According to vdW-DF-C09, ScCu4Al [F-43m] has an average volume per atom of 13.6 A^3/atom.

At the optB88-vdW level, NbIrTiAl [F-43m] (remark: not the ground state) shows a calculated VBM–CBM gap of 0.00 eV.

According to PET-OMat-S (machine-learned potential), Rh4ZnGe2 [P4/mmm] has an arithmetic mean of the Voigt and Reuss shear moduli of 83.79 GPa, a Young's modulus (Voigt–Reuss–Hill average) of 218.1 GPa, a C11 of 291.9 GPa, a C12 of 136.2 GPa, a C13 of 116.0 GPa and a C33 of 330.6 GPa.

At the PBEsol level, In5GaS8 [I-4] shows an average DOS within approximately ±0.4 eV of the Fermi level of 0.247 states/eV per atom.